{"formula": "PbZn3Se3Te", "sg": "Imm2", "xc": "PET-OMAD-S (machine-learned potential)", "lowest optical phonon frequency at Γ (imaginary shown as negative) [cm^-1]": 21.27}
{"formula": "ZnCl2 (zinc chloride)", "case": "2D sheet, ε_biax = +0.75% in plane", "xc": "PBEsol+U", "lowest optical phonon frequency at Γ (imaginary shown as negative) [cm^-1]": 128.2}
{"formula": "YRhH6", "sg": "R-3m", "xc": "SevenNet-0 (machine-learned potential)", "lowest optical phonon frequency at Γ (imaginary shown as negative) [cm^-1]": -80.33}
{"formula": "Co4Zn3Sn", "sg": "I4/mmm", "xc": "DFT-HSE06", "lowest optical phonon frequency at Γ (imaginary shown as negative) [cm^-1]": 144.7}
{"formula": "Y3Ni3Sn", "sg": "Cmcm", "xc": "DFT-PBEsol", "lowest optical phonon frequency at Γ (imaginary shown as negative) [cm^-1]": 49.57}
{"formula": "MoCoSi", "sg": "F-43m", "xc": "DFT-PBEsol", "lowest optical phonon frequency at Γ (imaginary shown as negative) [cm^-1]": 274.5}
{"formula": "FePtNiSi3", "sg": "Pmm2", "xc": "PET-OMat-S (machine-learned potential)", "lowest optical phonon frequency at Γ (imaginary shown as negative) [cm^-1]": 106.6}
{"formula": "Zr6PtSe2", "sg": "P-62m", "xc": "SevenNet-l3i5 (machine-learned potential)", "lowest optical phonon frequency at Γ (imaginary shown as negative) [cm^-1]": 65.07}
{"formula": "CdMoIr2", "sg": "P4/mmm", "xc": "DFT-PBEsol", "lowest optical phonon frequency at Γ (imaginary shown as negative) [cm^-1]": 102.5}
{"formula": "Y2Cd3Si2", "sg": "C2/m", "xc": "DFT-PBEsol", "lowest optical phonon frequency at Γ (imaginary shown as negative) [cm^-1]": 73.41}
{"formula": "Cs2HfF4Cl2", "sg": "C2/m", "xc": "DFT-r2SCAN", "lowest optical phonon frequency at Γ (imaginary shown as negative) [cm^-1]": 26.94}
{"formula": "Na3Ba3Sb2Bi", "sg": "P-62m", "xc": "DFT-PBEsol", "lowest optical phonon frequency at Γ (imaginary shown as negative) [cm^-1]": 59.09}
{"formula": "MgAc2O4", "sg": "I4/mmm", "xc": "SevenNet-0 (machine-learned potential)", "lowest optical phonon frequency at Γ (imaginary shown as negative) [cm^-1]": 31.71}
{"formula": "Y2TeS", "sg": "R-3m", "xc": "DFT-HSE06", "lowest optical phonon frequency at Γ (imaginary shown as negative) [cm^-1]": 120.0}
{"formula": "Hg6S2SeTe3", "sg": "Pmmm", "xc": "PET-OMAD-S (machine-learned potential)", "lowest optical phonon frequency at Γ (imaginary shown as negative) [cm^-1]": -79.14}
{"formula": "Ti7Cr6", "sg": "R-3m", "xc": "SevenNet-l3i5 (machine-learned potential)", "lowest optical phonon frequency at Γ (imaginary shown as negative) [cm^-1]": 75.89}
{"formula": "Zr2FeSi3", "sg": "P6_3/mmc", "xc": "DFT-r2SCAN", "lowest optical phonon frequency at Γ (imaginary shown as negative) [cm^-1]": 138.4}
{"formula": "Ti2BAs", "sg": "Cmcm", "xc": "PET-OMAD-S (machine-learned potential)", "lowest optical phonon frequency at Γ (imaginary shown as negative) [cm^-1]": 93.45}
{"formula": "ScInB2O6", "sg": "R-3", "xc": "PET-OMat-S (machine-learned potential)", "lowest optical phonon frequency at Γ (imaginary shown as negative) [cm^-1]": 171.0}
{"formula": "Mn5Fe", "sg": "Amm2", "xc": "SevenNet-0 (machine-learned potential)", "lowest optical phonon frequency at Γ (imaginary shown as negative) [cm^-1]": 89.19}
{"formula": "Hf3Pt2NiGe3", "sg": "P3m1", "xc": "PET-OMat-S+D3(BJ) (machine-learned potential)", "lowest optical phonon frequency at Γ (imaginary shown as negative) [cm^-1]": 61.11}
{"formula": "LiYCu4", "sg": "F-43m", "xc": "PET-MAD-S 1.6 (machine-learned potential)", "lowest optical phonon frequency at Γ (imaginary shown as negative) [cm^-1]": 123.1}
{"formula": "PtAgRu6", "sg": "P2/m", "xc": "DFT-HSE06", "lowest optical phonon frequency at Γ (imaginary shown as negative) [cm^-1]": 67.35}
{"formula": "InSbSeTe2", "sg": "R3m", "xc": "PET-OMAD-S+D3(BJ) (machine-learned potential)", "lowest optical phonon frequency at Γ (imaginary shown as negative) [cm^-1]": 50.76}